Calculated properties

HISS predicts that ordered PdSi₀.₅Ge₂.₅P₂ (P1) has a mixing energy relative to PdSi₃P₂ and PdGe₃P₂ in the P1 structure of 17.66 meV atom⁻¹.